Computed values

| crystal | space group | functional | result |
|---|---|---|---|
| Ni1 O6 Te1 Ti1 | P$\bar{3}$1c, trigonal | r²SCAN+U | mean phonon frequency (Ni) 177 cm-1; mean phonon frequency (Ti) 310 cm-1; mean phonon frequency (Te) 248 cm-1; mean phonon frequency (O) 477 cm-1 |
| F6 Mg1 W1 | R$\bar{3}$, rhombohedral | r²SCAN+U | mean phonon frequency (Mg) 341 cm-1; mean phonon frequency (W) 178 cm-1; mean phonon frequency (F) 292 cm-1 |
| Cu1 O3 Ta1 | C2/m, monoclinic | DFT (r2SCAN) | mean phonon frequency (Cu) 159 cm-1; mean phonon frequency (Ta) 177 cm-1; mean phonon frequency (O) 459 cm-1 |
| Cu1 Fe2 Rh3 S8 | R3m, rhombohedral | DFT (r2SCAN) | mean phonon frequency 240 cm-1; Debye temperature of the mean phonon frequency 461 K; widest phonon gap 19 cm-1; zero point energy 44.7 meV/atom; isochoric specific heat at 298 K 0.416 J/(g K) |
| Cu1 O6 V2 | P$\bar{1}$, triclinic | DFT (r2SCAN) | mean phonon frequency (Cu) 196 cm-1; mean phonon frequency (V) 389 cm-1; mean phonon frequency (O) 448 cm-1 |
| Co1 F6 Mg1 | R$\bar{3}$, rhombohedral | r²SCAN+U | mean phonon frequency (Mg) 316 cm-1; mean phonon frequency (Co) 393 cm-1; mean phonon frequency (F) 337 cm-1 |
| Th2PON | P3m1 | DFT (r2SCAN) | mean phonon frequency (Th) 120 cm-1; mean phonon frequency (P) 252 cm-1; mean phonon frequency (O) 358 cm-1; mean phonon frequency (N) 421 cm-1 |
| Cu1 Ga1 Se1 Te1 | R3m, rhombohedral | r²SCAN+rVV10 | mean phonon frequency (Cu) 144 cm-1; mean phonon frequency (Ga) 143 cm-1; mean phonon frequency (Te) 126 cm-1; mean phonon frequency (Se) 134 cm-1 |
| Hg1 Mg3 S4 | Pmn2$_1$, orthorhombic | DFT (r2SCAN) | mean phonon frequency (Mg) 257 cm-1; mean phonon frequency (Hg) 57 cm-1; mean phonon frequency (S) 237 cm-1 |
| Al1 F6 Mg1 | Fm$\bar{3}$m, cubic | DFT (r2SCAN) | mean phonon frequency (Mg) 305 cm-1; mean phonon frequency (Al) 371 cm-1; mean phonon frequency (F) 285 cm-1 |
| Na2CdCl4 | Pbam | DFT (r2SCAN) | mean phonon frequency (Na) 135 cm-1; mean phonon frequency (Cd) 99 cm-1; mean phonon frequency (Cl) 151 cm-1 |
| Hg3Te2S | Cmc21 | r²SCAN+rVV10 | mean phonon frequency (Hg) 56 cm-1; mean phonon frequency (Te) 109 cm-1; mean phonon frequency (S) 232 cm-1 |
| Ni1 Si2 Yb1 | Cmcm, orthorhombic | DFT (r2SCAN) | mean phonon frequency (Yb) 99 cm-1; mean phonon frequency (Ni) 209 cm-1; mean phonon frequency (Si) 289 cm-1 |
| F7 K1 Pd1 Zr1 | Pnna, orthorhombic | DFT (r2SCAN) | mean phonon frequency (K) 110 cm-1; mean phonon frequency (Pd) 163 cm-1; mean phonon frequency (Zr) 243 cm-1; mean phonon frequency (F) 284 cm-1 |
| ZnSc$_2$S$_4$ thiospinel | - | DFT (r2SCAN) | mean phonon frequency (Zn) 139 cm-1; mean phonon frequency (Sc) 215 cm-1; mean phonon frequency (S) 247 cm-1 |
| HgAl2S4 | Fd-3m | DFT (r2SCAN) | mean phonon frequency (Hg) 68 cm-1; mean phonon frequency (Al) 272 cm-1; mean phonon frequency (S) 268 cm-1 |
| Tm3Au3Sb4 | I-43d | DFT (r2SCAN) | mean phonon frequency (Tm) 84 cm-1; mean phonon frequency (Au) 90 cm-1; mean phonon frequency (Sb) 123 cm-1 |
| P1 Pd1 Sr1 | P6$_3$/mmc, hexagonal | DFT (r2SCAN) | mean phonon frequency (Sr) 111 cm-1; mean phonon frequency (Pd) 115 cm-1; mean phonon frequency (P) 231 cm-1 |
| Cu2 S4 Sn1 Zn1 | Pmn2$_1$, orthorhombic | DFT (r2SCAN) | mean phonon frequency (Cu) 115 cm-1; mean phonon frequency (Zn) 144 cm-1; mean phonon frequency (Sn) 141 cm-1; mean phonon frequency (S) 266 cm-1 |
| In2 Ir1 O6 | Pnnm, orthorhombic | DFT (r2SCAN) | mean phonon frequency 354 cm-1; Debye temperature of the mean phonon frequency 678 K; widest phonon gap 47 cm-1; zero point energy 65.8 meV/atom; isochoric specific heat at 298 K 0.331 J/(g K) |
| BiInS3 | Pnma | r²SCAN+rVV10 | mean phonon frequency (Bi) 75 cm-1; mean phonon frequency (In) 117 cm-1; mean phonon frequency (S) 229 cm-1 |
| Ag1 Au1 O4 Sr2 | C2/m, monoclinic | DFT (r2SCAN) | mean phonon frequency (Ag) 110 cm-1; mean phonon frequency (Sr) 133 cm-1; mean phonon frequency (Au) 139 cm-1; mean phonon frequency (O) 381 cm-1 |
| Sc2 Te3 | C2/m, monoclinic | r²SCAN+rVV10 | mean phonon frequency (Sc) 181 cm-1; mean phonon frequency (Te) 102 cm-1 |
| YNiPb | Pnma | DFT (r2SCAN) | mean phonon frequency (Y) 125 cm-1; mean phonon frequency (Ni) 138 cm-1; mean phonon frequency (Pb) 95 cm-1 |
| Ba4 Ni1 O6 | R$\bar{3}$c, rhombohedral | r²SCAN+U | mean phonon frequency (Ba) 106 cm-1; mean phonon frequency (Ni) 301 cm-1; mean phonon frequency (O) 339 cm-1 |
| Bi1 Mg2 O6 Sc1 | R3, rhombohedral | DFT (r2SCAN) | mean phonon frequency (Bi) 161 cm-1; mean phonon frequency (Mg) 322 cm-1; mean phonon frequency (Sc) 279 cm-1; mean phonon frequency (O) 428 cm-1 |
| Ca2 Mn1 O6 Ta1 | P2$_1$/m, monoclinic | r²SCAN+U | mean phonon frequency (Ca) 212 cm-1; mean phonon frequency (Mn) 265 cm-1; mean phonon frequency (Ta) 183 cm-1; mean phonon frequency (O) 419 cm-1 |
| Ir1 Sb2 | P2$_1$/c, monoclinic | DFT (r2SCAN) | mean phonon frequency (Ir) 140 cm-1; mean phonon frequency (Sb) 157 cm-1 |
| MgZn3F8 | Cm | DFT (r2SCAN) | mean phonon frequency (Mg) 344 cm-1; mean phonon frequency (Zn) 191 cm-1; mean phonon frequency (F) 283 cm-1 |
| Mn2CoGa | Imm2 | DFT (r2SCAN) | mean phonon frequency (Mn) 201 cm-1; mean phonon frequency (Co) 191 cm-1; mean phonon frequency (Ga) 171 cm-1 |
| Cr1 O8 P2 Sn1 | P2$_1$/m, monoclinic | r²SCAN+U | mean phonon frequency (Cr) 219 cm-1; mean phonon frequency (Sn) 201 cm-1; mean phonon frequency (P) 638 cm-1; mean phonon frequency (O) 517 cm-1 |
| Ag3SbS4 | Pmn21 | DFT (r2SCAN) | mean phonon frequency (Ag) 65 cm-1; mean phonon frequency (Sb) 151 cm-1; mean phonon frequency (S) 231 cm-1 |